Computed values

PBEsol ΔSCF on r2SCAN geometries gives an O atom (bonded to 2 Hf at 2.05 to 2.14 Å and 1 Ti at 2.06 Å; 2.8 Å from the defect's centre; 2.1 Å into the amorphous HfO2 from the electrode's outer plane) at an N vacancy (in the electrode's outer plane against the amorphous HfO2) in a stack of pair of (001) TiN electrodes separated by amorphous HfO2 and amorphous SiO2 (stack enriched in O by 1.7 atoms/nm²) (remark: atoms' shifts narrowly missed their lab check; one small model of the interface; the stack has a lower, rebuilt form; the oxide's binding energies are probably too high) an O 1s core-electron binding energy (CEBE) from the Fermi level, with one-line calibration to experiment of 530.67 eV.
PBEsol ΔSCF on r2SCAN+rVV10 geometries gives an O atom (in HO2; bonded to O, and to Ga of the surface; accepting an H bond from O) of the adsorbed product of the step OH* + H2O2 → OOH* + H2O on hydroxylated β-Ga2O3(010) surface with 5.8 terminal and 5.8 bridging OH groups per nm² (adsorbed at an areal density of 0.73/nm²) (remark: its lab check passed, but had no case like this; the product may have lower forms; less sure, as electrons probably drifted into a level that the hole pulls down) a binding energy Eb of the oxygen 1s level with respect to the vacuum level of the surface without adsorbates (calibrated to one measured line) of 537.39 eV and an O 1s BE shift from the substrate signal of 1.62 eV.
r2SCAN ΔSCF on r2SCAN+rVV10 geometries gives an O atom (in C2H3O2; bonded to C, and to 2 La of the surface; accepting an H bond from O) of the adsorbed product of the step OH* + AcOH → OAc* + H2O on hydroxyl-terminated hexagonal La2O3(0001) with a surface OH density of 10.0 nm⁻² (adsorbed at an areal density of 0.83/nm²) (remark: its lab check passed, but had no case like this; one of several forms of this termination; the surface is metastable, as it has a lower form; the product may have lower forms; a little less sure, as it converged slowly) a binding energy Eb of the oxygen 1s level with respect to the vacuum level of the surface without adsorbates (calibrated to one measured line) of 535.64 eV.
HSE06 ΔSCF on r2SCAN+rVV10 geometries gives a surface O atom (bonded to Zn, and to Sn of the adsorbate; 0.5 Å above the adsorbate-free surface's top heavy atom) beside the adsorbed product of the step O-H* + SnBr4 → O-SnBr3* + HBr on hydroxylated (0001) surface of wurtzite ZnO with 5.6 bridging OH groups per nm² (adsorbed at an areal density of 0.92/nm²) (remark: its lab check passed, but had no case like this; the slab has an unscreened polarization field; the slab's own field lowers the top's lines by roughly 0.2 eV against the substrate's; the product may have lower forms) a binding energy Eb of the oxygen 1s level with respect to the vacuum level of the surface without adsorbates (calibrated to one measured line) of 532.54 eV and an O 1s BE shift from the substrate signal of -0.57 eV.
RPBE ΔSCF on r2SCAN+rVV10 geometries gives an O atom (bonded to O, and to Ta of the surface; one of 2 alike) of intact adsorbed O3 on structurally distorted (100)-oriented cubic TaN with a bare surface (adsorbed at an areal density of 0.65/nm²) (remark: its lab check passed, but had no case like this; the thin slab distorts; the surface is metastable, as it has a lower form; the slab is probably too thin, so it may be 0.4 eV off; at best metastable, as a reacted form is lower) an EB(O 1s) (EF = 0, calibrated to one experimental line) of 531.21 eV.
HSE06 ΔSCF on r2SCAN+rVV10 geometries gives a surface O atom (bonded to Ti; accepting an H bond from N, accepting an H bond from O; 0.2 Å below the adsorbate-free surface's top heavy atom) beside the adsorbed product of the step (O)2Ti(NMe2)2* + H2O → (O)2Ti(NMe2)(OH)* + HNMe2 (earlier: Ti(NMe2)4 binds at O-H and loses NMe2 as HNMe2, then the grafted group loses NMe2 as HNMe2 to another O-H) on hydroxylated (001) surface of anatase TiO2 with 4.7 terminal OH groups per nm² (adsorbed at an areal density of 0.78/nm²) (remark: its lab check passed, but had no case like this; the real surface's full reconstruction is left out; one NMe2 had taken a further hydrogen beforehand, which the equation doesn't show; the product may have lower forms) a binding energy Eb of the oxygen 1s level with respect to the vacuum level of the surface without adsorbates (calibrated to one measured line) of 535.08 eV and an O 1s BE shift from the substrate signal of -0.67 eV.
HSE06 ΔSCF on r2SCAN+rVV10 geometries gives a surface O atom (bonded to Hf, and to Si of the adsorbate; accepting an H bond from O; level with the adsorbate-free surface's top heavy atom) beside the adsorbed product of the step O-H* + SiH3(NSi2H6) → O-SiH3* + disilazane on surface-hydroxylated m-HfO2(-111) (2.3 OH_t and 2.3 OH_br per nm²) (adsorbed at an areal density of 0.76/nm²) (remark: its lab check passed, but had no case like this; the product may have lower forms) a binding energy Eb of the oxygen 1s level with respect to the vacuum level of the surface without adsorbates (calibrated to one measured line) of 535.33 eV and an O 1s BE shift from the substrate signal of 0.14 eV.
r2SCAN ΔSCF on r2SCAN+rVV10 geometries predicts that an O atom (in CH3O; bonded to C, and to Si of the surface) of reacted HCHO (turned into CH3O (with H from the slab, on Si)) on Si0.5Ge0.5(100)-(2×1), with one H on each dimer atom (coverage 0.82 per nm²) (remark: one random arrangement of the alloy; other products may be lower) has a binding energy Eb of the oxygen 1s level with respect to the vacuum level of the surface without adsorbates (calibrated to one measured line) of 536.42 eV.